PBEsol gives orthorhombic CoNiGeSi (space group #26) (under uniaxial strain of +1.5% in the [100] direction) a mean density of states in a window of roughly ±0.2 eV centred on EF of 0.348 states/eV per atom, an E_strain of 0.795 meV/atom and an applied uniaxial stress (σ > 0 for tension) of 0.922 GPa.
PBE gives trigonal RhCo2Al3 (space group #164) a mean density of states in a window of roughly ±0.2 eV centred on EF of 0.399 states/eV per atom, an orientationally averaged unscreened plasma frequency of 4.167 eV, an ab-plane unscreened plasma frequency of 4.159 eV, a c-axis Drude plasma frequency of 4.182 eV, a ρ0λ averaged over transport directions of 17.23 10⁻¹⁶ Ω m² and an ab-plane ρ × λ of 17.24 10⁻¹⁶ Ω m².
PBE gives Hg2SSe (space group R-3m) (remark: doubtful) a mean density of states in a window of roughly ±0.2 eV centred on EF of 0.437 states/eV per atom.
PBEsol predicts that cubic Rb3In (space group #225) (under 6 GPa pressure) has a mean density of states in a window of roughly ±0.2 eV centred on EF of 1.402 states/eV per atom and an average vF of 2.671 10⁵ m/s.
PW91 predicts that fcc hafnium has a mean density of states in a window of roughly ±0.2 eV centred on EF of 1.409 states/eV per atom, an average vF of 4.876 10⁵ m/s, an orientationally averaged unscreened plasma frequency of 6.741 eV and a ρ0λ averaged over transport directions of 5.799 10⁻¹⁶ Ω m².
AM05 predicts that cubic NiTi2 (space group #225) has a mean density of states in a window of roughly ±0.2 eV centred on EF of 1.735 states/eV per atom, a stiffness matrix element C11 of 178.3 GPa and a stiffness matrix element C12 of 116.9 GPa.
PBE predicts that hexagonal NbAg (space group #194) has a mean density of states in a window of roughly ±0.2 eV centred on EF of 1.098 states/eV per atom and an average vF of 2.426 10⁵ m/s.
LDA predicts that hexagonal Zn2PH (space group #187) (under 4 GPa pressure) has a mean density of states in a window of roughly ±0.2 eV centred on EF of 0.082 states/eV per atom.
PBEsol gives Hg2SnSe2Te (space group P3m1) (at 1.5 GPa) (remark: doubtful) a mean density of states in a window of roughly ±0.2 eV centred on EF of 0.227 states/eV per atom.
rev-vdW-DF2 predicts that rhombohedral GeSi3C6 (space group #160) has a mean density of states in a window of roughly ±0.2 eV centred on EF of 0.170 states/eV per atom.
rVV10 gives NaOsCa2O6 (space group Fm-3m) a mean density of states in a window of roughly ±0.2 eV centred on EF of 0.454 states/eV per atom, a spin polarization ratio near the Fermi energy of 25.53 % and a largest atomic spin magnetic moment of 0.193 Bohr magnetons.
PW91 gives fluorite-type cobalt disilicide a mean density of states in a window of roughly ±0.2 eV centred on EF of 0.351 states/eV per atom, an average vF of 7.382 10⁵ m/s, a modulus of rigidity (Hill average) of 65.25 GPa, an isotropic Young's modulus in the Voigt–Reuss–Hill (VRH) scheme of 174.7 GPa, a stiffness matrix element C11 of 238.3 GPa and a stiffness matrix element C12 of 151.1 GPa. When CoSi2 (Fm-3m) is measured, the Young's modulus is 160 GPa, the C11 is 225 GPa (single crystal, 298 K, ultrasonic) and the C12 is 138 GPa (single crystal, 298 K, ultrasonic).